## HfNbO8Ti2 (space group Cmmm)
PBEsol results
mean atomic volume: 11.2 Å^3/atom

## Bi2GeSnTe5 (space group R3m)
rev-vdW-DF2 results
mean atomic volume: 33.1 Å^3/atom